DFT results

Rb4ZrTe4 [P42/nmc] by HSE06 => ΔE$_{f}$ -1.19 eV/atom
W$_{17}$O$_{47}$ [P2/m] by r2SCAN => ΔE$_{f}$ -2.31 eV/atom